Calculated properties

With r2SCAN meta-GGA, we obtain for an Ag2H2F5(010) slab (#71) (film thickness 7.2 Å) a DOS within ~0.2 eV of E_F of 0.569 states/eV per atom. With HSE06 hybrid DFT, we obtain for the (100) surface of CaPtGeSi2 (I4mm) (10.7 Å film) a DOS within ~0.2 eV of E_F of 0.277 states/eV per atom. With BEEF-vdW, we obtain for a Cs2WBr6(111) slab (#225) (film thickness 6.1 Å) a DOS within ~0.2 eV of E_F of 1.570 states/eV per atom. Calculations on a (100)-cut slab of InBiS2 (film thickness ~12 Å, plane indexed on the ordered lattice, O replacing the outermost S atoms) with HSE06 hybrid DFT yield a DOS within ~0.2 eV of E_F of 0.113 states/eV per atom. Calculations on the (100) surface of LaAu2Ag2 (I4/mmm) (6.0 Å film) with r²SCAN+SOC yield a DOS within ~0.2 eV of E_F of 0.499 states/eV per atom. With WC, we obtain for Nb2Ru3Al (P4/mmm) a DOS within ~0.2 eV of E_F of 0.864 states/eV per atom. Calculations on the (110) surface of NiAu4Zn3 (P4/mmm) (4.4 Å film) with HSE06 hybrid DFT (remark: doubtful) yield a DOS within ~0.2 eV of E_F of 0.336 states/eV per atom. Calculations on a SrRuSn3(100) slab (#107) (film thickness 4.8 Å) with r2SCAN meta-GGA yield a DOS within ~0.2 eV of E_F of 0.747 states/eV per atom. With TASK, we obtain for Ti3Co2Ga3 (#189) a DOS within ~0.2 eV of E_F of 0.432 states/eV per atom. With GGA-PBEsol, we obtain for a W4Rh5Zn(101) slab (#123) (film thickness 10.9 Å) a DOS within ~0.2 eV of E_F of 0.715 states/eV per atom. With r2SCAN meta-GGA, we obtain for the (10-10) surface of Sc2TiB6 (P6/mmm) (9.3 Å film) a DOS within ~0.2 eV of E_F of 0.295 states/eV per atom. Calculations on the (110) surface of Co5GeSi4 (P4/m) (4.5 Å film) with r2SCAN meta-GGA yield a DOS within ~0.2 eV of E_F of 0.829 states/eV per atom. With HSE06+D3(BJ), we obtain for NbSn2S6 (#162) a DOS within ~0.2 eV of E_F of 0.183 states/eV per atom. With r2SCAN meta-GGA, we obtain for the (010) surface of Sr3Al2Ge2 (Immm) (12.0 Å film) a DOS within ~0.2 eV of E_F of 0.385 states/eV per atom. Calculations on an AuIn2SnBi(11-20) slab (#156) (film thickness 6.8 Å) with HSE06 hybrid DFT yield a DOS within ~0.2 eV of E_F of 0.328 states/eV per atom. Calculations on a rutile VO2(101) slab (film thickness 9.5 Å) with r2SCAN meta-GGA yield a DOS within ~0.2 eV of E_F of 0.272 states/eV per atom, a spin polarisation of the electronic states near the Fermi level of 100 % and a highest spin magnetic moment among all atomic sites of 1.290 μ_B. Calculations on an ordered MgZr0.5Ti0.5(110) slab (#99) (film thickness 8.4 Å) with SCAN+rVV10 yield a DOS within ~0.2 eV of E_F of 1.048 states/eV per atom. Calculations on a CaZn(101) slab (#221) (film thickness 10.2 Å) with GGA-PBEsol yield a DOS within ~0.2 eV of E_F of 0.832 states/eV per atom. With optB88-vdW, we obtain for AgInSn (#160) a DOS within ~0.2 eV of E_F of 0.444 states/eV per atom and a Fermi velocity averaged over the Fermi surface of 9.675 10⁵ m/s. With HISS, we obtain for a Sc4Zr(110) slab (#87) (film thickness 10.1 Å) a DOS within ~0.2 eV of E_F of 0.907 states/eV per atom. With DFT-LDA, we obtain for a TiVAl2(110) slab (#123) (film thickness 9.6 Å) a DOS within ~0.2 eV of E_F of 0.829 states/eV per atom. With r²SCAN+D3(BJ)-ATM, we obtain for a LaPdGe2Si(100) slab (#107) (film thickness 11.1 Å) a DOS within ~0.2 eV of E_F of 0.380 states/eV per atom. Calculations on a two-dimensional crystal of AuSb2S2 (#11) (2 ML) with MS-B86bl (remark: doubtful: the k-mesh, or the interpolation on it, may be too coarse) yield a DOS within ~0.2 eV of E_F of 0.203 states/eV per atom. With vdW-DF, we obtain for the (110) surface of Ru2Ir3Zn (P4/mmm) (11.5 Å film) a DOS within ~0.2 eV of E_F of 1.011 states/eV per atom.